DFT results

Within DFT-r2SCAN, geikielite (magnesium metatitanate) (-4.5% uniaxial strain along [0001]) is found to have a lowest optical phonon at the zone centre (negative if imaginary) of 242.0 cm⁻¹, a mean lattice thermal conductivity at 300 K of 15.22 W/(m K), a lattice thermal conductivity across the c axis at 300 K of 15.69 W/(m K), a lattice thermal conductivity along the c axis at 300 K of 14.28 W/(m K) and a mean lattice thermal conductivity at 300 K with a single isotope of each element of 15.40 W/(m K). In experiments on unstrained MgTiO3 (R-3), the thermal conductivity is 6.7 W/(m K) (ceramic, 298 K, 1.7% porosity) and the thermal conductivity is 7.53 W/(m K) (commercial dielectric ceramic grade). Within MS-PBEl, Ti6In2P (P-62m) is found to have a density of states within about 0.2 eV of the Fermi level of 0.763 states/eV per atom.